| Compound | Symmetry | Method | Remark | Formation enthalpy [eV per atom] |
|---|---|---|---|---|
| CuAg | P-6m2 | BEEF-vdW | - | 0.13 |
| tetragonal Mg<sub>2</sub>CdZn<sub>2</sub>Te<sub>5</sub> | I-4m2, No. 119 | OFR2 | - | -0.65 |
| rhombohedral ordered SrS<sub>0.5</sub>Se<sub>0.5</sub> | R3m, No. 160 | DFT-LDA | - | -2.28 |
| Mg3ZrTi2Pd6 | Immm | r²SCAN | - | -0.64 |
| Pb2SeTe | P4/nmm | WC | - | -0.43 |
| tetragonal Sc<sub>2</sub>ZrZn<sub>3</sub> | P4/mmm, No. 123 | DFT-LDA | - | -0.36 |
| cubic Sr<sub>2</sub>RuAlO<sub>6</sub> | Fm-3m, No. 225 | SCAN+rVV10 | not the ground state | -2.74 |
| Zn2SnO4 | I-42m | rSCAN | doubtful: it includes the strain energy of another functional's geometry | -1.57 |
| Ca4Pt | P2/m | r²SCAN | - | -0.46 |
| Ta2NbN3 | P63/mmc | BEEF-vdW | - | -0.88 |
| PbZn3Se2Te2 | R3m | r2SCAN+rVV10 | - | -0.52 |
| YMn2Sn2 | I4/mmm | PET-OMat-S (machine-learned potential) | not the ground state | -0.17 |
| CsK3NaH5 | Cm | PET-MAD-S 1.6 (machine-learned potential) | - | -0.23 |
| tetragonal Ni<sub>3</sub>Cu | P4/mmm, No. 123 | SevenNet-l3i5 (machine-learned potential) | - | 0.01 |
| tetragonal AgLiHgSiSe<sub>4</sub> | I-4, No. 82 | r²SCAN | - | -0.58 |
| tetragonal AgCoP | P4/nmm, No. 129 | GGA-PBEsol | - | -0.26 |
| trigonal SrScPt<sub>2</sub>Ga<sub>2</sub> | P-3m1, No. 164 | r2SCAN+rVV10 | doubtful: it includes the strain energy of another functional's geometry | -1.05 |
| tetragonal AgGaSiSe<sub>4</sub> | I-4, No. 82 | SG4 | doubtful: it includes the strain energy of another functional's geometry | -0.40 |
| tetragonal In<sub>4</sub>PbS<sub>3</sub> | I4/mmm, No. 139 | r2SCAN+SOC | - | -0.41 |
| rhombohedral Ga<sub>2</sub>Al<sub>3</sub>PSb<sub>4</sub> | R3m, No. 160 | GGA-PBEsol | - | -0.16 |
| Ti2Mo2N3 | C2/m | SOGGA | - | -1.20 |
| orthorhombic NaBiHf<sub>2</sub>O<sub>6</sub> | Imm2, No. 44 | r2SCAN+D3(BJ)-ATM | - | -2.88 |
| monoclinic ZrSnSSe<sub>3</sub> | Cm, No. 8 | DFT-LDA | - | -0.98 |
| InAl2B2As5 | Imm2 | r²SCAN | - | -0.19 |